Relaxed structures from a DFT study of IrSi (Pnma); MnP-type structure, axes b < a < c, in shear on (100) along [010]

They can include metastable forms, forms that only their symmetry keeps from distorting, and reference structures, such as a clean host or a free molecule. Many lattices were held, and may come from another functional.

The crystal (IrSi), relaxed in r2SCAN with its shear strain held at 1.4% and its other strains free:
{"group": "P2_1/c", "cell": {"a": 3.25, "b": 6.271, "c": 5.542, "beta": 90.8}, "sites": [["Ir", "4e", 0.2487, 0.7054, 0.4986], ["Si", "4e", 0.2488, 0.063, 0.3185]]}

The crystal (IrSi), relaxed in r2SCAN with its shear strain held at 3.5% and its other strains free:
{"group": "P2_1/c", "cell": {"a": 3.249, "b": 6.274, "c": 5.549, "beta": 92.0}, "sites": [["Ir", "4e", 0.2467, 0.7055, 0.4997], ["Si", "4e", 0.2466, 0.0627, 0.3189]]}

The crystal (IrSi), relaxed in r2SCAN with its shear strain held at 7% and its other strains free:
{"group": "P2_1/c", "cell": {"a": 3.248, "b": 6.284, "c": 5.57, "beta": 93.99}, "sites": [["Ir", "4e", 0.2577, 0.2057, 0.9966], ["Si", "4e", 0.2577, 0.5618, 0.18]]}

The crystal (IrSi), relaxed in r2SCAN with its shear strain held at 10.5% and its other strains free:
{"group": "P2_1/c", "cell": {"a": 3.248, "b": 6.298, "c": 5.604, "beta": 95.96}, "sites": [["Ir", "4e", 0.2363, 0.7063, 0.5089], ["Si", "4e", 0.237, 0.0604, 0.3218]]}

The crystal (IrSi), relaxed in r2SCAN with its shear strain held at 17.5% and its other strains free:
{"group": "P2_1/c", "cell": {"a": 3.37, "b": 6.229, "c": 5.644, "beta": 99.89}, "sites": [["Ir", "4e", 0.2255, 0.7072, 0.019], ["Si", "4e", 0.2269, 0.0625, 0.8294]]}

The crystal (IrSi), relaxed in r2SCAN with its shear strain held at 12.25% and its other strains free:
{"group": "P2_1/c", "cell": {"a": 3.26, "b": 6.296, "c": 5.62, "beta": 96.94}, "sites": [["Ir", "4e", 0.2668, 0.2066, 0.4883], ["Si", "4e", 0.2657, 0.5601, 0.6769]]}

The crystal (IrSi), relaxed in r2SCAN with its shear strain held at 14% and its other strains free:
{"group": "P2_1/c", "cell": {"a": 3.278, "b": 6.29, "c": 5.635, "beta": 97.91}, "sites": [["Ir", "4e", 0.2699, 0.2069, 0.4854], ["Si", "4e", 0.2685, 0.56, 0.6754]]}

The crystal (IrSi), relaxed in PBEsol with its shear strain held at 1.4% and its other strains free:
{"group": "P2_1/c", "cell": {"a": 3.225, "b": 6.275, "c": 5.534, "beta": 90.8}, "sites": [["Ir", "4e", 0.2508, 0.2044, 0.0038], ["Si", "4e", 0.2513, 0.5623, 0.1824]]}

The crystal (IrSi), relaxed in PBEsol with its shear strain held at 3.5% and its other strains free:
{"group": "P2_1/c", "cell": {"a": 3.221, "b": 6.28, "c": 5.541, "beta": 92.0}, "sites": [["Ir", "4e", 0.2481, 0.7044, 0.4973], ["Si", "4e", 0.2465, 0.0619, 0.3178]]}

The crystal (IrSi), relaxed in PBEsol with its shear strain held at 7% and its other strains free:
{"group": "P2_1/c", "cell": {"a": 3.21, "b": 6.297, "c": 5.566, "beta": 93.99}, "sites": [["Ir", "4e", 0.2548, 0.2047, 0.9992], ["Si", "4e", 0.2579, 0.5605, 0.1814]]}

The crystal (IrSi), relaxed in PBEsol with its shear strain held at 10.5% and its other strains free:
{"group": "P2_1/c", "cell": {"a": 3.195, "b": 6.324, "c": 5.604, "beta": 95.95}, "sites": [["Ir", "4e", 0.2404, 0.7052, 0.5063], ["Si", "4e", 0.2365, 0.0585, 0.3199]]}

The crystal (IrSi), relaxed in PBEsol with its shear strain held at 14% and its other strains free:
{"group": "P2_1/c", "cell": {"a": 3.19, "b": 6.346, "c": 5.648, "beta": 97.88}, "sites": [["Ir", "4e", 0.2652, 0.2059, 0.9877], ["Si", "4e", 0.27, 0.5566, 0.1785]]}

The crystal (IrSi), relaxed in PBEsol with its shear strain held at 17.5% and its other strains free:
{"group": "P2_1/c", "cell": {"a": 3.2, "b": 6.354, "c": 5.69, "beta": 99.8}, "sites": [["Ir", "4e", 0.2309, 0.7065, 0.5174], ["Si", "4e", 0.2227, 0.0553, 0.3234]]}

The crystal (IrSi), relaxed in PBEsol with its shear strain held at 24.5% and its other strains free:
{"group": "P2_1/c", "cell": {"a": 3.267, "b": 6.327, "c": 5.762, "beta": 103.61}, "sites": [["Ir", "4e", 0.2715, 0.2077, 0.9749], ["Si", "4e", 0.2933, 0.5543, 0.172]]}

The crystal (IrSi), relaxed in PBEsol with its shear strain held at 28% and its other strains free:
{"group": "P2_1/c", "cell": {"a": 3.395, "b": 6.232, "c": 5.752, "beta": 105.62}, "sites": [["Ir", "4e", 0.2327, 0.7074, 0.5281], ["Si", "4e", 0.2, 0.0585, 0.3335]]}

The crystal (IrSi), relaxed in PBEsol with its shear strain held at 21% and its other strains free:
{"group": "P2_1/c", "cell": {"a": 3.226, "b": 6.346, "c": 5.729, "beta": 101.7}, "sites": [["Ir", "4e", 0.2712, 0.2071, 0.9785], ["Si", "4e", 0.2851, 0.5545, 0.1745]]}

The crystal (IrSi), relaxed in RPBE with its shear strain held at 1.4% and its other strains free:
{"group": "P2_1/c", "cell": {"a": 3.288, "b": 6.333, "c": 5.594, "beta": 90.8}, "sites": [["Ir", "4e", 0.2513, 0.2055, 0.5017], ["Si", "4e", 0.2512, 0.5631, 0.6819]]}

The crystal (IrSi), relaxed in RPBE with its shear strain held at 3.5% and its other strains free:
{"group": "P2_1/c", "cell": {"a": 3.286, "b": 6.337, "c": 5.601, "beta": 92.0}, "sites": [["Ir", "4e", 0.2469, 0.7056, 0.4995], ["Si", "4e", 0.2465, 0.0627, 0.3185]]}

The crystal (IrSi), relaxed in RPBE with its shear strain held at 7% and its other strains free:
{"group": "P2_1/c", "cell": {"a": 3.281, "b": 6.349, "c": 5.625, "beta": 93.99}, "sites": [["Ir", "4e", 0.2427, 0.7058, 0.0033], ["Si", "4e", 0.2422, 0.0616, 0.8196]]}

The crystal (IrSi), relaxed in RPBE with its shear strain held at 10.5% and its other strains free:
{"group": "P2_1/c", "cell": {"a": 3.276, "b": 6.369, "c": 5.661, "beta": 95.96}, "sites": [["Ir", "4e", 0.2632, 0.2064, 0.491], ["Si", "4e", 0.2631, 0.56, 0.6788]]}

The crystal (IrSi), relaxed in RPBE with its shear strain held at 14% and its other strains free:
{"group": "P2_1/c", "cell": {"a": 3.29, "b": 6.376, "c": 5.698, "beta": 97.9}, "sites": [["Ir", "4e", 0.2311, 0.707, 0.0146], ["Si", "4e", 0.231, 0.0589, 0.8235]]}

The crystal (IrSi), relaxed in RPBE with its shear strain held at 21% and its other strains free:
{"group": "P2_1/c", "cell": {"a": 3.394, "b": 6.325, "c": 5.749, "beta": 101.79}, "sites": [["Ir", "4e", 0.275, 0.2081, 0.4774], ["Si", "4e", 0.2808, 0.56, 0.6702]]}

The crystal (IrSi), relaxed in RPBE with its shear strain held at 24.5% and its other strains free:
{"group": "P2_1/c", "cell": {"a": 3.458, "b": 6.294, "c": 5.771, "beta": 103.74}, "sites": [["Ir", "4e", 0.2757, 0.2088, 0.4739], ["Si", "4e", 0.2865, 0.5613, 0.6672]]}

The crystal (IrSi), relaxed in RPBE with its shear strain held at 17.5% and its other strains free:
{"group": "P2_1/c", "cell": {"a": 3.329, "b": 6.361, "c": 5.728, "beta": 99.84}, "sites": [["Ir", "4e", 0.273, 0.2076, 0.481], ["Si", "4e", 0.2749, 0.5588, 0.6738]]}
